First-principles data

At the GGA-PBE level, Li2SeO4·H2O [P21] shows a magnetic moment of 0.0 μB/atom.
At the r²SCAN level, MnCoGa [P-3m1] shows a density of 7.99 g/cm³, a cohesive energy of 3.83 eV/atom and a states at Fermi level of 0.51 per eV per atom.
According to r²SCAN, Sr2MgGe2 [P4/mbm] (no spin) has a formation energy of -0.5 eV/atom.
At the G0W0 with the Bethe-Salpeter equation (from r2SCAN) level, okayamalite (Ca2SiB2O7) shows an energy of the lowest direct exciton by G0W0 and the Bethe-Salpeter equation of 8.43 eV and a computed binding energy of the exciton that the optical gap counts of 0.80 eV.